Compound & Symmetry & System & Theory & Remark & Result \\
\hline
monoclinic TiZnAg$_2$S$_3$Te & Cm & - & r2SCAN & - & mean distance between the titanium site and the 4 closest atoms 2.373 Å \\
TiSn3S6Se2 & C2/m & - & PET-OMat-S (machine-learned potential) & - & average volume per atom 24.2 Å^3/atom \\
rhombohedral AlLuIn$_2$S$_6$ & R3 & - & PBEsol & without LO-TO splitting & ω$_{max}$(Γ) 343 cm-1 \\
tetragonal Ni$_2$V$_3$ & I4/mmm & +1% strain applied along the [001] axis & MEAM (force field) & - & average volume per atom 12.7 Å^3/atom \\
cubic AlPdCuZr & F-43m & - & r2SCAN+D3(BJ)-ATM & - & electronic DOS in a window of about ±0.2 eV centered on the Fermi energy 0.375 states/eV per atom; avg. Fermi velocity v$_F$ 4.716 10⁵ m/s; free-carrier plasma energy averaged over all directions 3.833 eV; ρ$_{0λ}$ averaged over transport directions 17.26 10⁻¹⁶ Ω m² \\
rhombohedral NaB$_2$NbO$_6$ & R-3 & - & r2SCAN & without LO-TO splitting & ω$_{max}$(Γ) 1222 cm-1 \\
MgCdZn2S4 & R3m & -1.2% uniaxial strain along [11-20] & PBEsol & - & ε$_s$ 8.7 \\
monoclinic Ni$_2$CoBa$_6$Ge$_3$ & Cm & - & PBEsol & - & mass density 4.971 g/cm3; mean nearest-neighbour distance 2.831 Å; lattice constant a 7.342 Å; length of lattice vector b 12.73 Å; lattice parameter c 9.060 Å; lattice parameter β (conventional cell) 106.0 ° \\